Crystal & Space group & Case & Theory & Remark & Result \\
\hline
MnPtO3 & R-3 & - & r²SCAN with spin-orbit coupling, self-consistent & - & self-consistent r2SCAN magnetocrystalline anisotropy constant K 0.37 MJ/m³; E$_{MCA}$ per magnetic atom (self-consistent r2SCAN+SOC) 0.130 meV \\
orthorhombic manganous oxide & Cmc2$_1$ & transition: Néel & r²SCAN+U fit to orders, mean field & - & mean-field Néel temperature T_N from energy mapping 566 K \\
cubic Rh$_2$Zr & Fd$\bar{3}$m & - & DFT-r2SCAN & - & formation enthalpy -0.64 eV atom⁻¹ \\
GdPt2Ge2 & #14 & - & DFT-r2SCAN & - & energy release (−ΔE) on reactive uptake of N$_2$ 1.40 eV per molecule; relative mass taken up as N$_2$ in the first step 2.0 % \\
trigonal KSiBO$_4$ & P31c & - & DFT-HSE06 & - & formation enthalpy -2.61 eV atom⁻¹ \\
orthorhombic PdMg$_3$ & Pnma & - & DFT-PBE & - & volumetric mass density 3.66 g/cc; decomposition energy (negative if stable) 7 meV atom⁻¹; cohesive energy per atom 2.47 eV atom⁻¹; DOS at the Fermi level 0.43 per eV per atom \\
monoclinic Mg$_5$Pb$_2$Se$_7$ & C2/m & - & DFT-HSE06 & - & theoretical minimum direct band gap 2.54 eV \\
rhombohedral NdTlSe$_2$ & R$\bar{3}$m & - & HSE06+D3 & 4f levels left out & theoretical electronic band gap 1.45 eV \\
tetragonal copper(II) metavanadate & I4$_1$22 & - & r²SCAN+U & - & formation enthalpy -1.91 eV atom⁻¹ \\
orthorhombic BaRaSiS$_4$ & Pnma & - & DFT-r2SCAN & - & high-frequency dielectric constant ε$_∞$ (r2SCAN) 4.52 \\
monoclinic BiKCs$_2$Cl$_6$ & P2$_1$/c & - & r²SCAN+rVV10 & - & B$_0$ 19 GPa \\
tetragonal TlRbTe$_2$ & I4/mcm & - & r²SCAN+rVV10 & - & atomic volume 36.4 Å³/atom \\
monoclinic Cu$_{11}$Cs$_{12}$O$_{12}$ & C2 & - & DFT-r2SCAN & - & volumetric mass density 4.56 g/cc; decomposition energy (negative if stable) 26 meV atom⁻¹; cohesive energy per atom 3.49 eV atom⁻¹ \\
MgHf4S5 & P63/mmc & - & DFT-r2SCAN & - & magnetic moment per atom 0.00 μB per atom \\
cubic Au$_3$Ac$_3$As$_4$ & I$\bar{4}$3d & - & r²SCAN+rVV10 & - & magnetic moment per atom 0.00 μB per atom \\
orthorhombic Al$_2$B$_2$P$_2$O$_{11}$ & Imm2 & - & DFT-r2SCAN & - & theoretical electronic band gap 6.44 eV \\
Na3V3O8 & P-3m1 & - & r²SCAN+U & - & formation enthalpy -2.38 eV atom⁻¹ \\
trigonal GaNi$_3$Ti$_2$ & P$\bar{3}$m1 & - & DFT-r2SCAN & - & atomic volume 12.8 Å³/atom \\
orthorhombic NiCsPO$_4$ & Pna2$_1$ & - & r²SCAN+U & - & volumetric mass density 4.16 g/cc; decomposition energy (negative if stable) 25 meV atom⁻¹ \\
orthorhombic Y$_2$NaF$_7$ & Cmc2$_1$ & - & DFT-PBE & - & magnetic moment per atom 0.00 μB per atom \\
hexagonal AlMnNb & P$\bar{6}$2m & - & DFT-r2SCAN & - & formation enthalpy -0.22 eV atom⁻¹ \\
tetragonal ZnFe$_2$Mn$_4$ & I4/mmm & - & DFT-r2SCAN & - & maximum magnetic moment on an individual atom 3.62 μ_B; μ_0M_s 0.74 T; modulus of the electron spin polarization P(E$_F$) 12 % \\
BaPtSbH & P3m1 & - & DFT-PBEsol & - & atomic volume 22.1 Å³/atom \\
rhombohedral calcium neptunate & R$\bar{3}$m & - & DFT-PBE & - & magnetic moment per atom 0.17 μB per atom \\
tetragonal BeNi$_3$Co$_2$ & P4/mmm & double counting: fixed, kelvin: 600 & PBEsol+DMFT at 600 K with a fixed double counting, paramagnetic & - & DMFT-calculated electronic gap of the paramagnet 0.0 eV; m*/m$_{band}$ (DMFT) 2.4; coefficient of the T-linear electronic heat capacity per formula unit in DMFT 99.4 mJ/(mol K²); largest long-lived local moment along one axis in paramagnetic DMFT 1.1 μ_B; largest single-axis instantaneous local moment from dynamical mean-field theory 1.70 μ_B \\
orthorhombic Al$_2$PtMg & Cmcm & - & DFT-r2SCAN & - & volumetric mass density 6.61 g/cc; decomposition energy (negative if stable) -8 meV atom⁻¹; cohesive energy per atom 4.41 eV atom⁻¹; DOS at the Fermi level 0.32 per eV per atom \\
cubic NiMnLiSi & F$\bar{4}$3m & - & DFT-r2SCAN & - & volumetric mass density 5.31 g/cc; cohesive energy per atom 3.92 eV atom⁻¹; DOS at the Fermi level 0.161 per eV per atom \\
GaAl2CrO6 & R3 & - & r²SCAN+U & - & maximum magnetic moment on an individual atom 2.42 μ_B; μ_0M_s 0.00 T; E(lowest non-FM order) − E(FM) -78 meV per magnetic atom \\
tetragonal Al$_2$Ru$_2$PrB & P4/mmm & - & DFT-PBE & 4f moments left out & magnetic moment per atom 0.00 μB per atom \\
t-barium tin tetrafluoride & - & - & r²SCAN+rVV10 & - & magnetic moment per atom 0.00 μB per atom \\
rhombohedral AlCmO$_3$ & R$\bar{3}$c & - & r²SCAN, averaged at 300 K & - & average hole effective mass 2.06 m₀ \\
LiCaVO4 & Cmcm & - & r²SCAN+U & - & atomic volume 12.7 Å³/atom \\